Calculated properties

HSE06@PBE run on CuAu-ordered Ga0.5In0.5P, +2.4% isotropic strain within the (001) plane finished: theoretical lowest direct band-gap energy E_dir = 1.568 eV [experiment: unstrained Ga0.5In0.5P (alloy, F-43m): band gap = 1.9 eV (298 K, direct, random alloy (disordered Ga/In))]
DFT-PBEsol run on Ga3Sc3YN7 in R3m, rhombohedral finished: electron band mass = 0.37 m₀
PBE+D3(BJ) run on SbNbC2 in R3m, rhombohedral finished: formation energy per atom = 0.67 eV/atom
DFT-PBEsol run on AlGaIn2Sc4N8 in Cm, monoclinic, +4.5% uniaxial strain parallel to [010] finished: theoretical lowest direct band-gap energy E_dir = 1.079 eV
DFT-PBEsol run on stannic oxide in Fd-3m, cubic (remark: doubtful) finished: orientationally averaged effective hole mass (harmonic average) = 3.394 m₀
PET-OMat-S (machine-learned potential) run on Cd3HgZn2S6 in Cm finished: isotropic shear modulus μ (Hill approximation) = 20.61 GPa, Young's modulus (Voigt–Reuss–Hill average) = 55.10 GPa, Poisson's ratio (Hill) = 0.336, longitudinal sound velocity vl (polycrystalline) = 4.120 km s⁻¹, transverse sound velocity vt of the polycrystalline aggregate = 2.046 km s⁻¹, Debye characteristic temperature from elastic data = 236.4 K
PBE+D3(BJ) run on YBiO2Te in I4mm, tetragonal finished: volume per atom = 19.4 Å^3/atom
DFT (r2SCAN) run on dicesium trisulfide in Cmc21, orthorhombic, applied [010]–[001] shear of +5.4% finished: electron band mass = 0.68 m₀
PBEsol+D3 run on Al3In3P4As2 in Cm, monoclinic, +0.8% isotropic strain within the (010) plane finished: orientationally averaged effective hole mass (harmonic average) = 0.248 m₀
PET-OMat-S (machine-learned potential) run on ordered In0.25Ga0.75Sb in Amm2, orthorhombic finished: volume per atom = 31.7 Å^3/atom
DFT-PBE run on TaBaSbO6 in F-43m, cubic, same cell size and shape as SrTaSbO6 (remark: doubtful) finished: orientationally averaged effective hole mass (harmonic average) = 1.443 m₀
DFT-PBE run on VAlSe4, two-dimensional (2D) nanosheet, under an in-plane biaxial strain of +0.75% finished: work function Φ = 5.55 eV
PET-OMat-S (machine-learned potential) run on In2Ga2As3Bi in P3m1, trigonal finished: formation energy per atom = -0.12 eV/atom
DFT-PBEsol run on In3ScO6 in R32, rhombohedral, ordered R32 structure with 50% unlike-atom pairs (remark: doubtful: it includes the strain energy of another functional's geometry) finished: relative energy vs. R3 ordering = 0.819 meV per atom
DFT-PBE run on Ge3Sn in P-4m2, -2% biaxial strain in the (100) plane finished: volume per atom = 26.1 Å^3/atom
DFT-PBEsol run on ordered PbS0.8Te0.2 in I4/m, tetragonal finished: unit-cell edge length a = 9.483 Å, c-axis length = 6.040 Å, crystal density = 7.899 g/cm^3, mean nearest-neighbor separation = 2.909 Å